DFT results

C₁₄H₁₈Br₂N₂Pd [No. 2], external pressure of 2 GPa / r2SCAN+D3(BJ) / d_max from C to its first coordination shell: 1.486 Å / volumetric change: -10.82 %